Calculated properties

hybrid DFT (HSE06) run on In vacancy near the interface of In₀.₅Ga₀.₅As strained in-plane to the InP(001) lattice, 3.7 Å deep in InP, measured from interface 1, 4-fold coordinated by P (remark: one site in one model; this method missed its lab check) finished: isotropic P-31 hyperfine coupling of the atom with the most spin (charge state -2) = 269.1 MHz